DFT results

When S-decorated O vacancy near the interface of amorphous SiO2 on amorphous InGaZnO4 (6.4 angstroms inside the InGaZnO4 (amorphous) from interface 1) is calculated with TASK (remark: one site in one model; a metastable level in HSE06; the glass itself may hold the carrier; the passivant doesn't stay bonded at the defect; includes a wider rearrangement of the stack; an unsure charge correction; the same calculation in HSE06 missed its lab check), the (+6/+5) charge transition level above the VBM of amorphous InGaZnO4 is 1.96 eV.